DFT results

crystal	system	theory	remark	Arrhenius activation energy E<sub>a</sub>,des for desorption of the intact molecule, T = 250 °C [eV]	log10 k<sub>des</sub> (k<sub>des</sub> in s⁻¹) for desorption of the intact molecule at 150 °C	log10 k<sub>des</sub> (k<sub>des</sub> in s⁻¹) for desorption of the intact molecule at 250 °C	log10 k<sub>des</sub> (k<sub>des</sub> in s⁻¹) for desorption of the intact molecule at 350 °C
a-TiO<sub>2</sub> (4.1 OH/nm²)	bis(ethylcyclopentadienyl)ruthenium adsorbed on a full inhibitor layer of 3-hexyne (bound by hexyne + H* → C6H11*; 2.7 per nm²), less one molecule per cell,, 1.46 nm² cell	transition-state theory on rev-vdW-DF2//r2SCAN+rVV10	not checked against measurements; one patch of a glass that a learned potential made; with estimated vibrations	0.84	8.2	10.2	11.4